Computed values

Compound	Space group	Case	Theory	Result
ScSbSeTe2	-	sheet	HSE03	computed band gap E_g 1.2 eV
Cs2NaBiF6	Fm-3m	-	LDA	directionally averaged hole effective mass (harmonic mean) 5.200 m0; isotropic shear modulus μ (Hill approximation) 22.40 GPa; Hill-averaged Young's modulus 57.83 GPa; elastic stiffness constant C11 86.77 GPa; elastic stiffness constant C12 25.80 GPa